Simulation summary

Within r2SCAN, the 193Ir Mössbauer spectrum of Ba2IrZn2 (C2/m) is found to have an Ir Mössbauer ΔEQ of 2.98 mm/s, a principal component of the electric field gradient at the iridium site of 18.6 ×10²¹ V/m² and an EFG asymmetry (Ir) of 0.51.
The 193Ir Mössbauer spectrum of trigonal RbSrIrCl6 (P312) was studied in r2SCAN+rVV10, where its Ir Mössbauer ΔEQ equals 0.01 mm/s, its principal component of the electric field gradient at the iridium site equals 0.049 ×10²¹ V/m² and its EFG asymmetry (Ir) equals 0.00.
Within r2SCAN, the 197Au Mössbauer spectrum of orthorhombic NiPdAuIn (Pmmm) is found to have an Au Mössbauer ΔEQ of -1.45 mm/s, a principal component of the electric field gradient at the gold site of -13.5 ×10²¹ V/m² and an EFG asymmetry (Au) of 0.32.
Within r2SCAN+rVV10, the 197Au Mössbauer spectrum of monoclinic AuSbSe (C2/c) is found to have an Au Mössbauer ΔEQ of 2.95 mm/s, a principal component of the electric field gradient at the gold site of 26.8 ×10²¹ V/m² and an EFG asymmetry (Au) of 0.47.
The 197Au Mössbauer spectrum of monoclinic Sr3Au2Ge2 (C2/m) was studied in r2SCAN, where its Au Mössbauer ΔEQ equals 5.02 mm/s, its principal component of the electric field gradient at the gold site equals 45.5 ×10²¹ V/m² and its EFG asymmetry (Au) equals 0.50.
Within r2SCAN, the 197Au Mössbauer spectrum of monoclinic La6RuAu2 (P2_1/c) is found to have an Au Mössbauer ΔEQ of 1.52 mm/s, a principal component of the electric field gradient at the gold site of 12.5 ×10²¹ V/m² and an EFG asymmetry (Au) of 0.99.
The 197Au Mössbauer spectrum of orthorhombic Sr2AgAu (Amm2) was studied in r2SCAN, where its Au Mössbauer ΔEQ equals 1.40 mm/s, its principal component of the electric field gradient at the gold site equals 12.6 ×10²¹ V/m² and its EFG asymmetry (Au) equals 0.56.
The 197Au Mössbauer spectrum of monoclinic Zr4AuZn5 (C2/m) was studied in r2SCAN, where its Au Mössbauer ΔEQ equals 1.42 mm/s, its principal component of the electric field gradient at the gold site equals 11.8 ×10²¹ V/m² and its EFG asymmetry (Au) equals 0.90.
Within r2SCAN, the 197Au Mössbauer spectrum of Hf2Ni3AuAl2 (P3m1) is found to have an Au Mössbauer ΔEQ of -1.39 mm/s, a principal component of the electric field gradient at the gold site of -13.1 ×10²¹ V/m² and an EFG asymmetry (Au) of 0.00.
Within r2SCAN, the 197Au Mössbauer spectrum of monoclinic Pd5Pt2Au (C2/m) is found to have an Au Mössbauer ΔEQ of -0.73 mm/s, a principal component of the electric field gradient at the gold site of -6.85 ×10²¹ V/m² and an EFG asymmetry (Au) of 0.04.
The 197Au Mössbauer spectrum of orthorhombic AuSc6S4 (Cmcm) was studied in r2SCAN, where its Au Mössbauer ΔEQ equals -2.32 mm/s, its principal component of the electric field gradient at the gold site equals -19.0 ×10²¹ V/m² and its EFG asymmetry (Au) equals 0.97.
The 193Ir Mössbauer spectrum of TaNbIr2 (P4/mmm) was studied in r2SCAN, where its Ir Mössbauer ΔEQ equals 0.67 mm/s, its principal component of the electric field gradient at the iridium site equals 4.33 ×10²¹ V/m² and its EFG asymmetry (Ir) equals 0.00.
Within r2SCAN, the 193Ir Mössbauer spectrum of orthorhombic Sr2NiIr2 (Immm) is found to have an Ir Mössbauer ΔEQ of -1.59 mm/s, a principal component of the electric field gradient at the iridium site of -10.1 ×10²¹ V/m² and an EFG asymmetry (Ir) of 0.32.
The 197Au Mössbauer spectrum of tetragonal SrAg3Au (I4mm) was studied in r2SCAN, where its Au Mössbauer ΔEQ equals -2.93 mm/s, its principal component of the electric field gradient at the gold site equals -27.6 ×10²¹ V/m² and its EFG asymmetry (Au) equals 0.00.
Within r2SCAN, the 197Au Mössbauer spectrum of tetragonal Pd8Au (I4/mmm) is found to have an Au Mössbauer ΔEQ of 0.03 mm/s, a principal component of the electric field gradient at the gold site of 0.29 ×10²¹ V/m² and an EFG asymmetry (Au) of 0.00.
The 197Au Mössbauer spectrum of monoclinic CuAu2Zn6 (C2/m) was studied in r2SCAN, where its Au Mössbauer ΔEQ equals 0.36 mm/s, its principal component of the electric field gradient at the gold site equals 3.31 ×10²¹ V/m² and its EFG asymmetry (Au) equals 0.28.
The 197Au Mössbauer spectrum of monoclinic Pd8AuTe2 (C2/m) was studied in r2SCAN, where its Au Mössbauer ΔEQ equals -0.44 mm/s, its principal component of the electric field gradient at the gold site equals -4.11 ×10²¹ V/m² and its EFG asymmetry (Au) equals 0.35.
Within r2SCAN, the 193Ir Mössbauer spectrum of MgIr2Zn6 (R-3m) is found to have an Ir Mössbauer ΔEQ of -1.24 mm/s, a principal component of the electric field gradient at the iridium site of -8.03 ×10²¹ V/m² and an EFG asymmetry (Ir) of 0.00.
The 193Ir Mössbauer spectrum of tetragonal Rb3IrO4 (I4/mmm) was studied in r2SCAN, where its Ir Mössbauer ΔEQ equals 4.13 mm/s, its principal component of the electric field gradient at the iridium site equals 26.8 ×10²¹ V/m² and its EFG asymmetry (Ir) equals 0.00.
Within r2SCAN, the 197Au Mössbauer spectrum of rhombohedral PtAu (R-3m) is found to have an Au Mössbauer ΔEQ of 0.06 mm/s, a principal component of the electric field gradient at the gold site of 0.61 ×10²¹ V/m² and an EFG asymmetry (Au) of 0.00.
The 193Ir Mössbauer spectrum of tetragonal IrGe2 (I4/mcm) was studied in r2SCAN, where its Ir Mössbauer ΔEQ equals -0.55 mm/s, its principal component of the electric field gradient at the iridium site equals -3.57 ×10²¹ V/m² and its EFG asymmetry (Ir) equals 0.00.
The 197Au Mössbauer spectrum of cubic V3AuN (Pm-3m) was studied in r2SCAN, where its Au Mössbauer ΔEQ equals -0.13 mm/s, its principal component of the electric field gradient at the gold site equals -1.24 ×10²¹ V/m² and its EFG asymmetry (Au) equals 0.00.
Within r2SCAN, the 193Ir Mössbauer spectrum of Mg2Ir3Sn (R-3m) is found to have an Ir Mössbauer ΔEQ of -4.54 mm/s, a principal component of the electric field gradient at the iridium site of -29.4 ×10²¹ V/m² and an EFG asymmetry (Ir) of 0.06.
The 193Ir Mössbauer spectrum of orthorhombic Sr2NiIrGe2 (Ibam) was studied in r2SCAN+rVV10, where its Ir Mössbauer ΔEQ equals -1.28 mm/s, its principal component of the electric field gradient at the iridium site equals -8.20 ×10²¹ V/m² and its EFG asymmetry (Ir) equals 0.30.